Buckingham (force field) run on rutile O₂Ti (space group P4₂/mnm, tetragonal), +1% biaxial strain in the (001) plane finished: strain energy = 2.800 meV atom⁻¹, average of the two in-plane principal stresses (tension taken as positive) = 4.370 GPa
DFT-PBE run on GeSi7 (space group P-43m), -2.25% biaxial strain in the (001) plane, other dimensions held finished: strain energy = 13.98 meV atom⁻¹, average of the two in-plane principal stresses (tension taken as positive) = -5.029 GPa
PET-OMAD-S (machine-learned potential) run on Au₂Pb (space group Fd3̄m, cubic), -1.6% biaxial strain in the (001) plane finished: strain energy = 1.432 meV atom⁻¹, average of the two in-plane principal stresses (tension taken as positive) = -0.808 GPa
SevenNet-l3i5+D3(BJ) (machine-learned potential) run on ordered Al₀.₅In₀.₅GaS₃ (space group R3, rhombohedral), +3% uniaxial strain along [11-20] finished: strain energy = 4.383 meV atom⁻¹, applied uniaxial stress (σ > 0 for tension) = 2.466 GPa
PET-OMAD-S (machine-learned potential) run on ordered Sb₀.₅PAs₀.₅Ga (space group Imm2, orthorhombic), -1% biaxial strain in the (100) plane finished: strain energy = 1.825 meV atom⁻¹, average of the two in-plane principal stresses (tension taken as positive) = -1.312 GPa
PET-OMat-S (machine-learned potential) run on ordered Ta₀.₆Nb₀.₄C (space group C2/m, monoclinic), -1.2% biaxial strain in the (001) plane finished: strain energy = 6.420 meV atom⁻¹, average of the two in-plane principal stresses (tension taken as positive) = -7.608 GPa
PET-MAD-S 1.6 (machine-learned potential) run on Ge₇Ir₃ (space group Im3̄m, cubic), -1% uniaxial strain along [001] finished: strain energy = 0.931 meV atom⁻¹, applied uniaxial stress (σ > 0 for tension) = -1.897 GPa
PET-OMat-S (machine-learned potential) run on ordered CdSe₀.₆₂₅Te₀.₃₇₅ (space group P3m1, trigonal), -3% biaxial strain in the (0001) plane finished: strain energy = 13.18 meV atom⁻¹, average of the two in-plane principal stresses (tension taken as positive) = -2.246 GPa
PET-OMat-S (machine-learned potential) run on ordered Cd₀.₅Hg₀.₂₅Zn₀.₂₅Se (space group Cm, monoclinic), +2% biaxial strain in the (001) plane, other dimensions held finished: strain energy = 6.979 meV atom⁻¹, average of the two in-plane principal stresses (tension taken as positive) = 1.875 GPa
PET-MAD-S 1.6+D3(BJ) (machine-learned potential) run on BiSbSeTe₂ (space group Cm, monoclinic), +2% biaxial strain in the (001) plane finished: strain energy = 3.192 meV atom⁻¹, average of the two in-plane principal stresses (tension taken as positive) = 0.779 GPa
PET-MAD-S 1.6 (machine-learned potential) run on N₈Nb₄Ta₃Zr (space group P3m1, trigonal), -0.5% biaxial strain in the (0001) plane finished: strain energy = 1.069 meV atom⁻¹, average of the two in-plane principal stresses (tension taken as positive) = -3.225 GPa
PET-OMat-S (machine-learned potential) run on ordered W₀.₅Mo₀.₅Te₂, 2D sheet, -1.6% biaxial strain in its plane finished: strain energy = 6.310 meV atom⁻¹, mean in-plane 2D stress (positive = tensile) = -1.752 N/m
DFT (LDA) run on ordered Sn₀.₅Ge₀.₅Se₀.₅Te₀.₅ (space group Pmm2, orthorhombic), +1.5% biaxial strain in the (001) plane, other dimensions held finished: strain energy = 4.681 meV atom⁻¹, average of the two in-plane principal stresses (tension taken as positive) = 1.792 GPa
EAM (force field) run on Ta₂TiW₃ (space group P2/m, monoclinic), +2.4% biaxial strain in the (100) plane finished: strain energy = 24.04 meV atom⁻¹, average of the two in-plane principal stresses (tension taken as positive) = 9.318 GPa
PBEsol+D3 run on Rb4HCl3 (space group P4/mmm), -1.5% biaxial strain in the (100) plane finished: strain energy = 1.304 meV atom⁻¹, average of the two in-plane principal stresses (tension taken as positive) = -0.427 GPa
DFT-r2SCAN run on Nb3MoSe8 (space group Pmm2), -3% biaxial strain in the (010) plane (remark: doubtful: it includes the strain energy of another functional's geometry) finished: strain energy = 40.70 meV atom⁻¹
MACE-MPA-0 (machine-learned potential) run on pyrite-type MgTe₂ (space group Pa3̄, cubic), -1.5% biaxial strain in the (111) plane finished: strain energy = 3.309 meV atom⁻¹, average of the two in-plane principal stresses (tension taken as positive) = -1.218 GPa
DFT-PBE run on ordered Sn₀.₂₅Si₀.₇₅C (space group P3m1, trigonal), +3% biaxial strain in the (0001) plane finished: strain energy = 28.98 meV atom⁻¹, average of the two in-plane principal stresses (tension taken as positive) = 12.25 GPa
DFT-PBEsol run on Fe₆Ga₄Li (space group R3̄m, rhombohedral), -1.5% biaxial strain in the (0001) plane (remark: doubtful) finished: strain energy = 7.373 meV atom⁻¹
DFT (LDA) run on GeSi2O6 (space group C2), +2.4% uniaxial strain along [100], other dimensions held finished: strain energy = 1.674 meV atom⁻¹, applied uniaxial stress (σ > 0 for tension) = 1.890 GPa
PET-OMAD-S+D3(BJ) (machine-learned potential) run on AsBInP (space group Pmn2₁, orthorhombic), -0.8% biaxial strain in the (001) plane finished: strain energy = 1.135 meV atom⁻¹, average of the two in-plane principal stresses (tension taken as positive) = -1.257 GPa
MACE-MPA-0+D3(BJ) (machine-learned potential) run on MnNaO₂ (space group P1̄, triclinic), -1% biaxial strain in the (001) plane finished: strain energy = 2.190 meV atom⁻¹, average of the two in-plane principal stresses (tension taken as positive) = -3.220 GPa
DFT-PBE run on Li₂O₂Pd (space group Immm, orthorhombic), +3% biaxial strain in the (100) plane, other dimensions held finished: strain energy = 9.935 meV atom⁻¹, average of the two in-plane principal stresses (tension taken as positive) = 5.091 GPa
MACE-MPA-0 (machine-learned potential) run on FeNi₂Pd (space group R3m, rhombohedral), -2% uniaxial strain along [0001] finished: strain energy = 4.709 meV atom⁻¹, applied uniaxial stress (σ > 0 for tension) = -5.967 GPa
rigid-ion Morse (force field) run on ordered Ge₀.₂₅Si₀.₇₅O₂ (space group P4̄, tetragonal), +1% biaxial strain in the (001) plane (remark: doubtful) finished: strain energy = 1.298 meV atom⁻¹, average of the two in-plane principal stresses (tension taken as positive) = 1.157 GPa
PET-OMat-S (machine-learned potential) run on ordered In₀.₅Al₀.₅N (space group Pmc2₁, orthorhombic), +2.4% biaxial strain in the (001) plane finished: strain energy = 14.33 meV atom⁻¹, average of the two in-plane principal stresses (tension taken as positive) = 6.988 GPa
PET-OMAD-S (machine-learned potential) run on AuSn8Sb (space group C222), +2.25% biaxial strain in the (001) plane, other dimensions held finished: strain energy = 9.262 meV atom⁻¹, average of the two in-plane principal stresses (tension taken as positive) = 2.311 GPa
GFN1-xTB (tight binding) run on ordered W₀.₅Mo₀.₅S₁.₅Se₀.₅ (space group P3m1, trigonal), +3% biaxial strain in the (0001) plane, other dimensions held finished: strain energy = 19.56 meV atom⁻¹, average of the two in-plane principal stresses (tension taken as positive) = 5.574 GPa
DFT-r2SCAN run on NiAs-type PtSn, -2% uniaxial strain along [11-20] (remark: doubtful: it includes the strain energy of another functional's geometry) finished: strain energy = -0.020 meV atom⁻¹
MACE-MPA-0 (machine-learned potential) run on monoclinic ZrO2 (space group P21/c), +2% uniaxial strain along [001] finished: strain energy = 3.354 meV atom⁻¹, applied uniaxial stress (σ > 0 for tension) = 4.451 GPa
DFT-PBE run on CsFLaN (space group R3m, rhombohedral), +3% uniaxial strain along [11-20] finished: strain energy = 4.442 meV atom⁻¹, applied uniaxial stress (σ > 0 for tension) = 2.088 GPa
CHGNet 0.3.0 (machine-learned potential) run on BLaNNi (space group P4/nmm, tetragonal), +2.4% biaxial strain in the (110) plane, other dimensions held finished: strain energy = 10.96 meV atom⁻¹, average of the two in-plane principal stresses (tension taken as positive) = 4.906 GPa